Simulation summary

r2SCANh gives bismuth titanate [No. 41] a magnetization M of 0.0 Bohr magnetons per atom.

DFT-r2SCAN gives Mn2SnS4 [Cmmm] a magnetization M of 0.0 Bohr magnetons per atom.

r2SCAN+rVV10 gives CsBaGaSnTe4 [P21/c] a ΔE_f of -1.0 eV/atom.

DFT-r2SCAN gives Zn₃CaO₄ [No. 31] a shear modulus of 27 GPa and a modulus of elasticity of 75 GPa.

r2SCAN+U+rVV10 predicts that VCr₃O₆ [No. 155] has a magnetization M of 0.0 Bohr magnetons per atom.

r2SCAN+rVV10 predicts that LiSrGa2AlN4 [P42/m] has a shear modulus of 82 GPa and a modulus of elasticity of 205 GPa.

DFT-r2SCAN predicts that the (001) facet of Si₁₁As₇ [No. 10] has a surface formation energy of 0.4 J/m².

r2SCANh gives Sn₃CdGeTe₄Se [No. 156] a calculated energy band gap of 0.5 eV.

DFT-HSE06 predicts that SrLaHfTaO4N2 [P21] has a calculated lowest direct bandgap of 3.51 eV and a ρ_calc of 8.38 g/cm³.

r2SCAN+rVV10, from the optical spectrum gives ZnCuLi₄Ge₂ [No. 115] a ħω_p (Drude) of 5.52 eV.

In experiments on Zn2Mg (η', distorted Ni2In (B8_2) type, P21/m), the density is 4.34 g/cm³ (density from lattice constants, precipitate in Al-Zn-Mg alloy, electron diffraction). DFT-r2SCAN gives C36 Laves phase Zn₂Mg a ρ_calc of 5.37 g/cm³, a decomposition energy ΔE_d (compound minus competing phases) of 6 meV per atom, a cohesive energy of 1.71 eV/atom and a total density of states (TDOS) at E_F of 0.21 per eV per atom.

r2SCAN's bands fitted to HSE06's (with spin-orbit coupling) predicts that AgCuHgGeTe4 [I-4] (temperature: 300, bands: hse06, doping: 20) has a signed HSE06+SOC energy gap of the underlying bands (negative = overlap) of 0.06 eV.

Boltzmann equation in r2SCAN gives NbMg₂LaN₄ [No. 31] a relative coherence contribution to the lattice thermal conductivity at 300 K (BTE, r2SCAN) of 2.35 %, a r2SCAN Boltzmann-transport lattice thermal conductivity anisotropy (highest/lowest direction) at 300 K of 2.14, a lattice thermal conductivity along the least conductive direction at 300 K (BTE, r2SCAN) of 5.58 W/mK, an average frequency-normalised phonon broadening at 300 K at the r2SCAN level of 1.2 % and an average lattice thermal conductivity at 300 K from the Boltzmann transport equation with r2SCAN of 8.65 W/mK.

DFT-r2SCAN predicts that MgAlIrS4 [Imma] has a bulk modulus B of 100 GPa.

DFT-r2SCAN gives the (11-20) facet of Ga₃LiN₃H [No. 156] a surface formation energy of 1.7 J/m².

DFT-r2SCAN predicts that La2Ir2O7 [Fd-3m] (remark: the magnetic order is undecided) has a magnetization M of 0.0 Bohr magnetons per atom.